First-principles data

L12 Fe3Ga (Pm-3m), -2.4% uniaxial strain along [001], other dimensions held by PET-OMat-S (machine-learned potential) -> energy relative to the unstrained cell 3.479 meV/atom, uniaxial stress, positive in tension -3.924 GPa
hafnium cobalt iridium silicide HfCoIr<sub>2</sub>Si<sub>4</sub> (Pm, no. 6), -3% (001) biaxial strain by PET-MAD-S 1.6 (machine-learned potential) -> energy relative to the unstrained cell 26.95 meV/atom, mean in-plane stress, positive in tension -10.43 GPa
4H-zinc sulfide, starting from P63mc structure 2 by MACE-MPA-0 (machine-learned potential) -> formation energy -0.8 eV per atom; vs experimental value: ZnS (sphalerite, F-43m): formation enthalpy -206 kJ/mol (298 K)
Cu5Co3 (P-6m2) by SevenNet-l3i5 (machine-learned potential) (remark: without LO-TO splitting) -> highest zone-center phonon 334 cm⁻¹
FeCo6Pt (P4/mmm) by EAM (force field) (remark: without LO-TO splitting) -> highest zone-center phonon 303 cm⁻¹
tantalum vanadium nitride Ta<sub>3</sub>V<sub>3</sub>N<sub>4</sub> (P4mm, no. 99) by PBEsol -> density 11.64 g/cm³, mean distance to the nearest neighbour 2.075 Å, lattice constant a 3.000 Å, lattice constant c 11.91 Å, mean distance from the V site to its first shell of neighbours 2.096 Å
Ba2NbSnO6 (I4/m) by MACE-MPA-0 (machine-learned potential) -> bulk modulus 85 GPa
intermetallic TaTiRu<sub>2</sub> (P4/mmm, no. 123), +3% (100) biaxial strain by LAK -> density of states within about 0.2 eV of the Fermi level 0.701 states/eV per atom
Mn3PdNi4 (Cmmm) by MACE-MPA-0 (machine-learned potential) (remark: without LO-TO splitting) -> highest zone-center phonon 261 cm⁻¹
niobium molybdenum carbide NbMoC<sub>2</sub> (P4/mmm, no. 123) by r2SCAN -> elastic constant C13 153.0 GPa, elastic constant C33 668.4 GPa, elastic constant C44 167.8 GPa, Poisson's ratio (Hill average) 0.250, longitudinal speed of sound in a polycrystal 8.484 km/s, transverse speed of sound in a polycrystal 4.897 km/s
InAlSb2 (R3m), +1.5% biaxial strain in the (0001) plane, other dimensions held by MACE-MPA-0 (machine-learned potential) -> lowest optical phonon at the zone centre (negative if imaginary) 41.84 cm⁻¹
SnMoSe4 (P2/m) by vdW-DF -> formation energy -0.3 eV per atom
molybdenum rhenium sulfide MoReS<sub>4</sub>, 2D sheet, -1.6% in-plane biaxial strain by PET-OMAD-S (machine-learned potential) -> energy relative to the unstrained cell 5.818 meV/atom, mean in-plane stress, positive in tension -2.142 N/m
WTe<sub>2</sub> (tungsten ditelluride), 2D sheet by PBEsol -> ionization energy 4.7 eV
ordered Ga<sub>0.5</sub>Al<sub>0.5</sub> (C2/m, no. 12), +1% (001) biaxial strain by r2SCAN -> longest distance from Al to its first shell of neighbours 3.004 Å, strain normal to the (001) plane -0.658 %
intermetallic RuRhAl<sub>2</sub> (P4/mmm, no. 123) by MACE-MPA-0 (machine-learned potential) (remark: without LO-TO splitting) -> highest zone-center phonon 358 cm⁻¹
intermetallic MnFe<sub>2</sub>Pt<sub>4</sub>Ni<sub>5</sub> (Pmm2, no. 25) by r2SCAN (remark: doubtful: it includes the strain energy of another functional's geometry) -> formation energy -0.3 eV per atom
Ti2Ag (I4/mmm) by PBEsol -> volume 17 Å³ per atom
Mg2SnPCl3 (P4/mmm) by LDA -> volume 22 Å³ per atom
ZrTiCN (P4/mmm, no. 123) by PBEsol -> bulk modulus 263 GPa
ordered Cd<sub>0.5</sub>Zn<sub>0.5</sub>Se (P3m1, no. 156) by PBEsol+D3(BJ)+SOC -> hole mass (harmonic mean over directions) 0.161 m_e
ZrTiH2 (Pmmm) by RPBE (remark: without LO-TO splitting) -> highest zone-center phonon 1320 cm⁻¹
B2 ScCd by LDA -> density of states within about 0.2 eV of the Fermi level 1.159 states/eV per atom, mean Fermi velocity 2.925 10⁵ m/s
ordered Mg<sub>0.5</sub>Hg<sub>0.5</sub>S (R3m, no. 160), -3.6% (0001) biaxial strain by PET-OMAD-S (machine-learned potential) -> energy relative to the unstrained cell 18.26 meV/atom, mean in-plane stress, positive in tension -3.400 GPa